DFT results

- Sb2Ga2S5Se in C2: SCAN E_f -0.4 eV per atom
- tetragonal Cu-Ga compound Cu8Ga in I4/mmm: r2SCAN+rVV10 electronic DOS in a window of about ±0.2 eV centered on the Fermi energy 0.312 states/eV per atom
- monoclinic Ta2FeTeS5 in Cm: HISS calculated energy band gap 0.0 eV
- monoclinic Mn6S4SeTe in Cm, +1% [001] uniaxial strain: r²SCAN (remark: not the ground state) magnetic moment 2.5 μ_B/atom
- monoclinic Si2Te5 in C2/m: GGA-PBEsol (remark: doubtful: it relaxed to a cell whose proportions differ from the given one's by over 8%) atomic volume 30 A^3/atom
- trigonal Co-Pt-Cu-Al compound Co2PtCu4Al3 in P3m1: r²SCAN atomic volume 14 A^3/atom
- Al6GaP4As3 in R3m, +1.6% biaxial strain in the (0001) plane, other dimensions held: r²SCAN calculated minimum vertical band gap 1.951 eV
- triclinic C6H8N10O10 in P-1, 1.5 GPa: rVV10 (remark: doubtful) hole effective mass (harmonic mean over directions) 2.636 m₀
- tetragonal Co-Pt-Pd-Ni compound Co2Pt2PdNi in P4mm, (001) in-plane biaxial strain of +1.5%: mBEEF calculated energy band gap 0.0 eV
- orthorhombic Mn-V-Co-Ni compound MnVCo3Ni3 in Amm2: r²SCAN (remark: doubtful: it includes the strain energy of another functional's geometry) E_f -0.1 eV per atom
- tetragonal Ir-Cu compound IrCu8 in I4/mmm: SevenNet-l3i5 (machine-learned potential) isotropic shear modulus μ (Hill approximation) 41.34 GPa, E_VRH 114.4 GPa, elastic constant C11 251.3 GPa, elastic constant C12 98.20 GPa, elastic constant C13 147.0 GPa, elastic constant C33 188.8 GPa
- orthorhombic cerium iron germanide (Ce2FeGe4) in Amm2, +2% [100] uniaxial strain: GGA-PBEsol atomic volume 20 A^3/atom